DFT results

1. Ba2LaCu3O7 in Pmmm, N substituting for O (site 2 of 4), 14.3% N: rSCAN DOS within ~0.4 eV of EF 0.408 states/eV per atom